Within r2SCAN+rVV10, Ge(100)-(2×1):H (one H on each dimer atom) with 4.7 H per nm² replaced by Cl (surface area of 1.28 nm² per cell) (remark: from a provisional projection) is found to have a mean ICOHP of the intact Ge–Ge back bonds before modification, for surface Ge bonded to 1 Cl of the added atoms of -5.08 eV and an average back-bond ICOHP to Ge after surface modification (unbroken bonds, surface Ge with 1 added Cl) of -5.01 eV.